Computed values

LAK on r2SCAN geometries gives a Zn atom (neighbours O at 1.92, 1.99 and 2.02 Å; H at 1.64 Å; nearest metal Zn at 2.90 Å; 1.64 Å from the defect) at interstitial H (charge -1; as H on metal; nearest metals Zn at 1.6 Å, Zn at 1.7 Å, Zn at 2.9 Å, Ga at 3.0 Å and Zn at 3.2 Å) in amorphous oxide of Ga and Zn in the atomic ratio 1:2 (remark: such values missed their lab check; a learned potential made the glass; usually not the lowest form at this charge) a quadrupole coupling C_Q of ⁶⁷Zn of -17.3 MHz and a field-gradient asymmetry η of 0.88. HSE06 on r2SCAN geometries predicts that a Zn atom (bonded to 4 O; 2.00 Å from the defect) at an O vacancy (charge +2; the missing O was bonded to 2 In, 1 Ga and 1 Zn; nearest metals Zn at 2.0 Å, In at 2.2 Å, Ga at 2.3 Å, In at 2.6 Å and Zn at 3.1 Å) in amorphous InGaZnO_x (In/Ga/Zn molar ratio 4/2/3) (remark: such values missed their lab check; a learned potential made the glass) has a quadrupole coupling C_Q of ⁶⁷Zn of 18.9 MHz. LAK on r2SCAN geometries predicts that a Zn atom (bonded to 3 O; to 4 O without the defect; 2.24 Å from the defect) at an O vacancy (charge 0; the missing O was bonded to 1 In, 1 Ga and 1 Zn; nearest metals In at 1.6 Å, Ga at 1.7 Å, Zn at 2.2 Å, Zn at 3.0 Å and Ga at 3.6 Å) in glassy InGaZnO4 (remark: such values missed their lab check; a learned potential made the glass) has a quadrupole coupling C_Q of ⁶⁷Zn of 48.9 MHz. LAK on r2SCAN geometries gives a Zn atom (bonded to 4 O; 2.24 Å from the defect) at interstitial H (charge +1; as a hydroxyl; nearest metals Zn at 2.2 Å, Zn at 2.4 Å, Ga at 2.4 Å, Zn at 2.5 Å and Zn at 2.5 Å) in amorphous InGaZnO_x (In/Ga/Zn molar ratio 1/3/2) (remark: such values missed their lab check; a learned potential made the glass) a quadrupole coupling C_Q of ⁶⁷Zn of 36.7 MHz. HSE06 on r2SCAN geometries predicts that a Zn atom (bonded to 4 O; 3.81 Å from the defect) at interstitial H (charge -1; as H on metal; nearest metals Zn at 1.7 Å, Zn at 1.7 Å, Zn at 2.6 Å, Zn at 2.6 Å and Zn at 2.7 Å) in amorphous oxide of In and Zn in the atomic ratio 1:3 (remark: such values missed their lab check; a learned potential made the glass; usually not the lowest form at this charge) has a quadrupole coupling C_Q of ⁶⁷Zn of 22.1 MHz. LAK on r2SCAN geometries predicts that a Zn atom (bonded to 5 O at 1.95 to 2.31 Å) in amorphous oxide of Ga and Zn in the atomic ratio 1:5 (quenched structure 2, no defects) (remark: such values missed their lab check; a learned potential made the glass; the sign means little, as η is near 1) has a quadrupole coupling C_Q of ⁶⁷Zn of -14.1 MHz. LAK on r2SCAN geometries gives a Zn atom (bonded to 4 O; 3.25 Å from the defect) at interstitial H (charge -1; as a hydroxyl; nearest metals Ga at 2.5 Å, Ga at 2.6 Å, Zn at 2.6 Å, In at 2.8 Å and Ga at 2.8 Å) in amorphous InGaZnO_x (In/Ga/Zn molar ratio 1/2/1) (remark: such values missed their lab check; a learned potential made the glass; it may ionize in a larger cell; metals trap two of the electrons, and in HSE06 such forms are almost never as stable as charge +1) a quadrupole coupling C_Q of ⁶⁷Zn of 26.2 MHz. DFT-r2SCAN predicts that a Zn atom (bonded to 5 O; to 4 O without the defect; 2.74 Å from the defect) at interstitial H (charge -1; as a hydroxyl; nearest metals Zn at 2.3 Å, Ga at 2.5 Å, In at 2.5 Å, Zn at 2.7 Å and Ga at 2.8 Å) in amorphous InGaZnO_x (In/Ga/Zn molar ratio 4/1/1) (remark: such values missed their lab check; a learned potential made the glass; it may ionize in a larger cell; metals trap two of the electrons, and in HSE06 such forms are almost never as stable as charge +1) has a quadrupole coupling C_Q of ⁶⁷Zn of -24.9 MHz and a field-gradient asymmetry η of 0.83. LAK on r2SCAN geometries predicts that a Zn atom (bonded to 4 O; 3.05 Å from the defect) (the higher in coupling of 2 such) at an O vacancy holding two H (charge 0; as two H on metals; the missing O was bonded to 2 Ga and 1 Zn; nearest metals Ga at 1.9 Å, Zn at 1.9 Å, Ga at 2.2 Å, Ga at 2.8 Å and In at 3.6 Å) in amorphous InGaZnO_x (In/Ga/Zn molar ratio 2/1/1) (remark: such values missed their lab check; a learned potential made the glass; includes a lasting rearrangement of the glass) has a quadrupole coupling C_Q of ⁶⁷Zn of 22.9 MHz. HSE06 on r2SCAN geometries gives a Zn atom (bonded to 4 O; to 5 O without the defect; 2.27 Å from the defect) at an O vacancy (charge +2; the missing O was bonded to 3 In and 1 Zn; nearest metals Zn at 2.3 Å, In at 2.3 Å, In at 2.4 Å, In at 2.7 Å and Zn at 3.1 Å) in amorphous InGaZnO_x (In/Ga/Zn molar ratio 10/1/1) (remark: such values missed their lab check; a learned potential made the glass) a quadrupole coupling C_Q of ⁶⁷Zn of 23.2 MHz. LAK on r2SCAN geometries gives a Zn atom (bonded to 4 O at 1.97 to 2.05 Å) (the higher in coupling of 2 such) in amorphous In-Ga-Zn oxide (In:Ga:Zn = 5:1:6) (defect-free, quenched sample 1) (remark: such values missed their lab check; a learned potential made the glass) a quadrupole coupling C_Q of ⁶⁷Zn of 13.1 MHz. DFT-r2SCAN predicts that a Zn atom (with a share of the trapped electrons; neighbours O at 1.92 and 1.99 Å; nearest metal In at 2.63 Å; 1.77 Å from the defect) at an O vacancy holding one H (charge -1; as H on metal; the missing O was bonded to 1 In and 3 Zn; nearest metals Zn at 1.6 Å, Zn at 1.8 Å, In at 2.0 Å, Zn at 2.1 Å and Zn at 3.5 Å) in amorphous InGaZnO_x (In/Ga/Zn molar ratio 1/1/4) (remark: such values missed their lab check; a learned potential made the glass; it may ionize in a larger cell; metals trap two of the electrons, and in HSE06 such forms are almost never as stable as charge +1) has a quadrupole coupling C_Q of ⁶⁷Zn of 43.6 MHz and a field-gradient asymmetry η of 0.42. HSE06 on r2SCAN geometries gives a Zn atom (bonded to 3 O and 1 H; to 4 O without the defect; 1.65 Å from the defect) at an O vacancy holding one H (charge -1; as H on metal; the missing O was bonded to 1 Ga and 2 Zn; nearest metals Ga at 1.5 Å, Zn at 1.7 Å, Zn at 1.8 Å, Zn at 2.7 Å and Ga at 3.3 Å) in amorphous In-Ga-Zn oxide (In:Ga:Zn = 1:3:6) (remark: such values missed their lab check; a learned potential made the glass; metals trap two of the electrons, and in HSE06 such forms are almost never as stable as charge +1) a quadrupole coupling C_Q of ⁶⁷Zn of 19.2 MHz. r2SCAN with semicore states predicts that a Zn atom (bonded to 4 O at 1.90 to 2.01 Å) in amorphous oxide of In and Zn in the atomic ratio 1:1 (quenched structure 3, no defects) (remark: such values missed their lab check; a learned potential made the glass) has a quadrupole coupling C_Q of ⁶⁷Zn of -17.0 MHz. HSE06 on r2SCAN geometries predicts that a Zn atom (bonded to 4 O; 2.79 Å from the defect) at interstitial H (charge +1; as a hydroxyl; nearest metals Zn at 2.5 Å, Zn at 2.6 Å, In at 2.6 Å, In at 2.6 Å and Zn at 2.8 Å) in amorphous In-Zn oxide (In:Zn = 1:2) (remark: such values missed their lab check; a learned potential made the glass) has a quadrupole coupling C_Q of ⁶⁷Zn of -11.8 MHz. DFT-r2SCAN gives a Zn atom (bonded to 5 O; to 4 O without the defect; 3.56 Å from the defect) at an O vacancy holding two H (charge 0; as two H on metals; the missing O was bonded to 1 In, 1 Ga and 2 Zn; nearest metals Zn at 1.9 Å, Ga at 1.9 Å, Zn at 2.2 Å, In at 2.8 Å and Ga at 3.4 Å) in amorphous InGaZnO_x (In/Ga/Zn molar ratio 3/1/2) (remark: such values missed their lab check; a learned potential made the glass; the sign means little, as η is near 1) a quadrupole coupling C_Q of ⁶⁷Zn of -16.7 MHz and a field-gradient asymmetry η of 0.96.